DFT results

r²SCAN+SOC run on D022 TaPd3 (space group I4/mmm, No. 139), indium incorporated on the palladium sublattice (In_{Pd}) (site 1 of 2), on 1 of 27 sublattice sites (remark: doubtful: it includes the strain energy of another functional's geometry) finished: energy of substitution = 0.67 eV
HSE06 run on A15 V3Pd (space group Pm-3n, No. 223), ruthenium incorporated on the vanadium sublattice (Ru_{V}), on 1 of 24 sublattice sites finished: energy of substitution = -0.46 eV
r²SCAN+rVV10 run on NbMoSe3Te (space group P-3m1, No. 164), bismuth incorporated on the selenium sublattice (Bi_{Se}) (site 3 of 3), on 1 of 18 sublattice sites finished: energy of substitution = 1.99 eV
PBEsol run on InAsS3, Ti substituting for As in a sheet, 1 in 4 finished: energy of substitution = -2.73 eV
MS-B86bl run on Y2Sc3In2N7 (space group R3m, No. 160), zirconium incorporated on the scandium sublattice (Zr_{Sc}) (site 3 of 3), on 1 of 9 sublattice sites (remark: doubtful: it includes the strain energy of another functional's geometry) finished: energy of substitution = 0.18 eV
r²SCAN run on germanium(IV) sulfide (space group Fdd2, No. 43), bismuth incorporated on the germanium sublattice (Bi_{Ge}) (site 1 of 2), on 1 of 12 sublattice sites finished: energy of substitution = 1.48 eV
r²SCAN+SOC run on tetragonal SrCuO2, bismuth incorporated on the copper sublattice (Bi_{Cu}), on 1 of 8 sublattice sites finished: energy of substitution = 0.78 eV
r²SCAN+D3(BJ) run on InGa2TeSe2 (space group P1), I substituting for Se (site 4 of 4), 1 in 12 (remark: doubtful) finished: energy of substitution = 1.37 eV
HSE06 run on Cs3MoO3F3 (space group R3, No. 146), niobium incorporated on the molybdenum sublattice (Nb_{Mo}), on 1 of 4 sublattice sites finished: energy of substitution = 0.01 eV
r²SCAN run on Y3Sc2In2N7 (space group R3m, No. 160), calcium incorporated on the yttrium sublattice (Ca_{Y}) (site 1 of 3), on 1 of 9 sublattice sites finished: energy of substitution = 2.51 eV
HSE06 run on Ti2NbIn (space group Fm-3m, No. 225), zirconium incorporated on the titanium sublattice (Zr_{Ti}), on 1 of 16 sublattice sites finished: energy of substitution = 0.21 eV
r²SCAN run on Li2PdTeO6 (space group R3, No. 146), antimony incorporated on the tellurium sublattice (Sb_{Te}), on 1 of 4 sublattice sites finished: energy of substitution = 0.41 eV
MACE-MPA-0 (machine-learned potential) run on ScAg2Sb (space group P4/mmm, No. 123), hafnium incorporated on the scandium sublattice (Hf_{Sc}), on 1 of 8 sublattice sites finished: energy of substitution = 0.87 eV
PBEsol run on Mg3Sc9O2 (space group P-3m1, No. 164), calcium incorporated on the magnesium sublattice (Ca_{Mg}) (site 2 of 2), on 1 of 6 sublattice sites finished: energy of substitution = 1.66 eV
r²SCAN+rVV10 run on LiLa2FeO6 (space group R-3, No. 148), hafnium incorporated on the lanthanum sublattice (Hf_{La}), on 1 of 8 sublattice sites (remark: not the ground state) finished: energy of substitution = 0.77 eV
r²SCAN run on LaVO4 (space group P21/c), H substituting for O (site 1 of 4), 1 in 16 finished: energy of substitution = 4.58 eV